Calculations on the gas-phase protolysis TiCpCl3 + HI → TiCpCl2I + HCl with transition-state theory with Eckart tunneling on ωB97M-V//ωB97X-D3(BJ) (remark: this method missed its lab check on rates) yield a log10 of the rate constant in cm³ molecule⁻¹ s⁻¹ (100 °C, high-pressure limit) of -24.9, a log10 of the rate constant in cm³ molecule⁻¹ s⁻¹ (200 °C, high-pressure limit) of -22.6, a log10 of the rate constant in cm³ molecule⁻¹ s⁻¹ (300 °C, high-pressure limit) of -21.1 and a log10 of the rate constant in cm³ molecule⁻¹ s⁻¹ (400 °C, high-pressure limit) of -20.1.